Simulation summary

[r²SCAN molecular dynamics] reconstructed amorphous SiO2 with free OH after addition of HCl at 4.1 per nm², recoil ejection of SiCl2 from the surface, kick along the outward normal to the group SiCl2 as a whole, which has 2 Si-O bonds to the surface and whose Si lies 1.29 Å below the highest atom, 1.45 nm² cell at 0 K, one trajectory after a recoil of 32.21 eV (remark: a learned potential made the glass): backward pull on the SiCl2 unit 6.83 fs into the trajectory = 8.37 eV/Å, backward pull on the SiCl2 unit 13.76 fs into the trajectory = 9.01 eV/Å, backward pull on the SiCl2 unit 20.9 fs into the trajectory = 8.31 eV/Å, backward pull on the SiCl2 unit 29.68 fs into the trajectory = 3.99 eV/Å, backward pull on the SiCl2 unit 37.76 fs into the trajectory = 2.86 eV/Å, backward pull on the SiCl2 unit 47.78 fs into the trajectory = 2.06 eV/Å